Calculated properties

* bare Mo(110), reaction MoO2Cl2 → MoOCl2* + O* at a full inhibitor layer of hexafluoroacetylacetone (enol) (bound by Hhfac → C5HO2F6* + ½ H2; 2.6 per nm²), 1.54 nm² cell: r2SCAN+rVV10 (remark: other bonds change too; the inhibitors move aside, over an unknown barrier) reacting Mo-O distance at the transition state (shorter of two) 2.52 Å, transition-state Mo-O distance of the reacting pairs, longer of the two 2.69 Å, saddle-point distance d_TS between the reacting Mo atoms 2.58 Å
* HCl on Al/Ni-terminated NiAl(110) in the presence of preadsorbed chlorine (8.5 × 10¹⁴ atoms/cm²), in-plane cell area 0.94 nm²: optB88-vdW//rev-vdW-DF2 (remark: the same calculation in rev-vdW-DF2 missed its lab check on clean surfaces) adsorption energy E_ads (negative = bound) -0.19 eV, ΔΔE_ads vs. clean surface (positive = weaker binding) 0.08 eV
* Mo(NMe2)4 adsorbed on amorphous Si2N2O with 1.7 NH2, 3.4 OH and 3.4 NH per nm², molecular adsorption, coverage 0.85 nm⁻²: r2SCAN+rVV10 (remark: one small patch, and a learned potential made the glass; the surface is metastable, as it has a lower form) minimum H-bond length, surface O-H···N (H···acceptor distance) 1.87 Å, largest Mo-N bond length change upon adsorption 0.027 Å, largest C-N bond length change upon adsorption 0.010 Å
* gaseous WO2(NMe2)2, name: bis(dimethylamido)dioxotungsten: B2GP-PLYP-D3(BJ)//ωB97X-D3(BJ) (remark: not checked against measurements) adiabatic ionisation energy 8.16 eV, adiabatic electron affinity 0.29 eV, vertical photodetachment energy of the anion 1.29 eV
* CH3CH(CH3)CH3 adsorbed on Al-terminated θ-CuAl2(001): r2SCAN+rVV10//rev-vdW-DF2 (remark: the same calculation in rev-vdW-DF2 missed its lab check) adsorption energy E_ads (negative = bound) -0.33 eV, formation energy relative to CH₄(g) and H₂(g) 1.82 eV
* β-trisilicon tetranitride, complex of the hydrogen interstitial and titanium incorporated on the silicon sublattice (Hᵢ–Ti(Si)), charge -2, spin 1/2, about Cs symmetry, nucleus: N with 2 Si at 1.62 to 1.67 Å and 1 Ti at 1.98 Å, 1.98 Å from the atom with the most spin, mean of 2 alike: PBEsol on HSE06 geometries isotropic ¹⁴N hfcc -2.90 MHz, axial part b of the ¹⁴N hyperfine interaction (A∥ = a_iso + 2b) 1.43 MHz, ¹⁴N quadrupole coupling constant e²qQ/h 1.03 MHz, spin density integrated over the atom's Voronoi cell 0.038 electrons
* gaseous 1,2,4,5-C6H2F4⁺, doublet, cation of: 1,2,4,5-tetrafluorobenzene: ωB97X-D3(BJ) net charge on each F atom from Hirshfeld population analysis 0.04 e, Hirshfeld charge on each C atom that bears no H 0.16 e, Hirshfeld partial charge of each CH moiety 0.10 e, Hirshfeld N_α − N_β for each F atom 0.07, Hirshfeld spin population on each C atom that bears no H 0.20, Hirshfeld spin population per CH group -0.04
* amorphous InGaZnO4, O atom (bonded to 2 In, 1 Ga and 1 Zn; 2.92 Å from the defect) at an O vacancy holding one H (charge +1; as H on metal; the missing O was bonded to 3 In and 1 Ga; nearest metals Ga at 1.9 Å, In at 2.2 Å, In at 2.4 Å, In at 2.6 Å and Ga at 3.6 Å): LAK on r2SCAN geometries (remark: such values missed their lab check; a learned potential made the glass; the sign means little, as η is near 1) ¹⁷O QCC (C_Q) -1.09 MHz
* single gas-phase pair of neutral Cu and Hg atoms, ΔE = E_pair − ΣE_atom, lowest electronic state identified: scalar-relativistic PBE0 (remark: not checked against measurements) pair interaction energy at an interatomic distance of 2.4 Å -0.300 eV
* a-InGaZnO (In:Ga:Zn = 2:1:2), Ga atom (bonded to 4 O; 3.22 Å from the defect) at interstitial H (charge -1; as a hydroxyl; nearest metals Zn at 2.4 Å, Zn at 2.4 Å, Zn at 2.6 Å, In at 2.9 Å and In at 3.0 Å): LAK on r2SCAN geometries (remark: such values missed their lab check; a learned potential made the glass; it may ionize in a larger cell; metals trap two of the electrons, and in HSE06 such forms are almost never as stable as charge +1; includes a lasting rearrangement of the glass) C_Q(⁷¹Ga) -21.1 MHz
* gas-phase reaction HfMeCl3 → HfCl3 + Me: CCSD(T)//PBE0-D3(BJ) (remark: not checked against measurements) ΔH_diss(298 K) of the bond 321.0 kJ mol⁻¹
* a-InGaZnO (In:Ga:Zn = 3:1:1), O atom (bonded to 3 In and 1 Ga at 1.87 to 2.35 Å), defect-free, melt-quenched sample 4: LAK on r2SCAN geometries (remark: such values missed their lab check; a learned potential made the glass) ¹⁷O QCC (C_Q) -2.79 MHz
* wurtzite Al₀.₇₅Sc₀.₂₅N with silicon substituted on 6.25% of cation sites and a compensating cation-vacancy concentration of 2.08% of cation sites, relaxed lattice parameters and positions (zero stress), one Al₃₂Sc₁₂Si₃N₄₈ SQS, no configurational averaging: hybrid DFT (HSE06) (remark: the same calculation in r2SCAN+rVV10 missed its lab check) ε∞ (E ⊥ c) 4.60, ε_∞ parallel to c 4.80
* gas-phase fragmentation of (SiCl₃)₂O⁺ to Cl⁺ and neutral SiCl₃OSiCl₂, parent molecule: hexachlorodisiloxane: ωB97M-V//ωB97X-D3(BJ) (remark: not checked against measurements) ΔE of dissociation at 0 K 7.00 eV
* the gas-phase dissociative ionization e⁻ + CF3OCH3 → CF3OCH2⁺ + H + 2 e⁻, parent molecule: methyl trifluoromethyl ether: CCSD(T)//ωB97X-D3(BJ) thermodynamic threshold energy at 0 K 12.37 eV
* aluminium nitride, hydrogen incorporated on the nitrogen sublattice (H(N)): hybrid DFT (HSE06) maximum stable charge state, q_max 2 e, q_min (lowest stable charge state) -2 e
* bare Ru(0001) slab, C atom (in C9H9O3Ru; bonded to O and Ru; one of 3 alike) of the adsorbed product of the step Ru(dmbd)(CO)3 → C9H9O3Ru* + H* (Ru(dmbd)(CO)3 dissociates at a C-H bond of one of the diene's methyls; dmbd = 2,3-dimethylbutadiene), 0.99 nm⁻² coverage: PBEsol ΔSCF on r2SCAN+rVV10 geometries (remark: its lab check passed, but had no case like this; the product may have lower forms; a charge-transfer final state, so the main line may lie higher) C 1s BE (vs. E_F, one-point calibration to experiment) 286.69 eV
* amorphous ternary oxide containing gallium and zinc in a mole ratio of 1 to 1, Ga atom (neighbours O at 1.83, 1.91, 1.92 and 1.95 Å; nearest metal Zn at 2.78 Å; 1.81 Å from the defect) at an O vacancy (charge +1; the missing O was bonded to 2 Ga and 2 Zn; nearest metals Ga at 1.8 Å, Ga at 1.8 Å, Zn at 2.3 Å, Zn at 2.4 Å and Zn at 3.5 Å): HSE06 on r2SCAN geometries (remark: a learned potential made the glass; this form is never the stable one in HSE06) local s spin magnetization inside the PAW sphere 0.009 electrons, p-electron spin moment of the atom within its PAW sphere 0.011 electrons, d-orbital spin population in the atom's PAW sphere 0.008 electrons
* hydroxylated monoclinic ZrO2(-111), with 4.5 bridging OH per nm², N atom (in C4H13N2OZr; bonded to 2 C and Zr) of the adsorbed product of the step O-Zr(NMe2)3* + H2O → O-Zr(NMe2)2(OH)* + HNMe2 (earlier: Zr(NMe2)4 binds at O-H and loses NMe2 as HNMe2), coverage 0.75 per nm²: r2SCAN+rVV10 (remark: the product may have lower forms) nitrogen–carbon bond length 1.45 Å, nitrogen–zirconium bond length 2.08 Å, Δz above the uppermost heavy atom of the adsorbate-free surface 3.2 Å
* α-gallia (space group No. 167), molybdenum interstitial (Moᵢ), under the most favourable growth conditions for the dopant, Δμ_Mo = -0.09 eV relative to the elemental phase: r2SCAN with HSE06 band edges (remark: a lower state may be missing; an unsure finite-size correction; the guest may have taken a host atom's site; not checked against measurements) formation energy at the VBM for charge state +6 -11.38 eV, formation energy at the VBM for charge state +5 -9.95 eV, formation energy at the VBM for charge state +4 -8.03 eV, formation energy at the VBM for charge state +3 -5.31 eV, formation energy for E_F in the middle of the band gap 1.24 eV
* 3C-carborundum, indium incorporated on the carbon sublattice (In(C)): DD-RSH-CAM d_min(In–Si), q = -1 2.27 Å, indium displacement from the lattice site in the -1 charge state 0.01 Å
* benzotriazole adsorbed on Co(0001), with a full layer of H in fcc hollows, molecular adsorption, coverage 1.19 nm⁻²: r2SCAN+rVV10 min. nonbonded d(N···Co), N in adsorbate, Co in surface 3.59 Å
* reaction cyclo[CH(SiH2)CHCHCHCH]* → cyclo[CH(SiH)CHCHCHCH]* + H* on Si-terminated ZrSi2(021) (axes c < a < b): RPBE//rev-vdW-DF2 (remark: not checked against measurements) reaction energy with each species adsorbed separately -0.30 eV
* unsupported 8-cation-layer (011) slab cleaved from ferroelectric o-Hf₀.₅Zr₀.₅O₂ (Pca21), P ∥ c, alternating Hf/Zr planes, 1 × (OH⁻ on the P+ face, H⁺ on the P− face) adsorbed per 37 Å²: PBEsol on r2SCAN+rVV10 geometries (remark: not checked against measurements) γ_surf (mean of both faces, relative to the crystal and free H2O at 0 K) 1.09 J m⁻², energy measured from the monoclinic (P21/c) bulk and a reservoir of free H₂O at 0 K 373.5 meV per cation, energy of the uncleaved crystal above the bulk monoclinic phase (space group P21/c) 55.2 meV per cation
* CF₃⁻ formation from (CF₃CO)₂O by gas-phase DEA with loss of neutral CF₃C(O)OCO, parent molecule: trifluoroacetic anhydride: ωB97M-V//ωB97X-D3(BJ) (remark: not checked against measurements) thermodynamic threshold energy at 0 K 2.00 eV
* gallium(III) phosphide, complex of a phosphorus-site vacancy and a gallium-site vacancy (V(P)–V(Ga)), charge +2, spin 1, about Cs symmetry, nucleus: P with 4 Ga at 2.36 to 2.37 Å, 3.89 Å from the atom with the most spin, mean of 2 alike: hybrid DFT (HSE06) spin density integrated over the atom's Voronoi cell 0.039 electrons, integrated s spin density inside the atomic PAW sphere 0.002 electrons, atomic p spin population ρ_p (PAW sphere) 0.023 electrons
* gas-phase fragmentation of FeOCl⁺ to Cl⁺ and neutral FeO: ωB97M-V//ωB97X-D3(BJ) (remark: not checked against measurements; the double hybrid and the other functionals disagree) ΔE of dissociation at 0 K 6.44 eV
* missing oxygen atom in amorphous In-Ga oxide with an In-to-Ga atomic ratio of 1:1, 180-atom supercell, sample 3, E_F at the CBM, referenced to ½O₂: HISS (remark: a learned potential made the glass; not checked against measurements; the highest saddle's energy is only estimated; corrected for the glass's own relaxation) ΔE_f(min) + ΔE_m(long-range) for charge state +2 4.56 eV
* the aqueous equilibrium [Cu(H2O)6]²⁺ + S2O3²⁻ ⇌ [Cu(S2O3)(H2O)3] + 3 H2O, ligand, in any protonation state: thiosulfate: ωB97M-V/C-PCM//B3LYP-D4 with no outer waters (remark: the same calculation in ωB97M-V/SMD missed its lab check) log10 K_assoc at T = 25 °C 19.6
* the gas-phase ion-pair formation e⁻ + HfF2 → HfF⁺ + F⁻ + e⁻: B2GP-PLYP-D3(BJ)//ωB97X-D3(BJ) (remark: not checked against measurements; the spin-orbit correction may lower a closed shell slightly too much) thermodynamic threshold energy at 0 K 10.55 eV
* gaseous Mg(EtCp)2, name: bis(ethylcyclopentadienyl)magnesium: ωB97M-V//ωB97X-D3(BJ) (remark: the ion is at best metastable) Mg 3s AO contribution to the excess-electron MO (optimized anion) 74 %, C 2p AO contribution to the excess-electron MO (optimized anion) 5 %, proportion of the additional electron's orbital in the relaxed negative ion not described by the free atoms' occupied shells 18 %, √⟨r²⟩ of the excess-electron orbital at the anion's equilibrium structure 2.5 Å
* the gas-phase dissociative ionization e⁻ + NiF → Ni + F⁺ + 2 e⁻: B2GP-PLYP-D3(BJ)//ωB97X-D3(BJ) (remark: not checked against measurements) thermodynamic threshold energy at 0 K 21.70 eV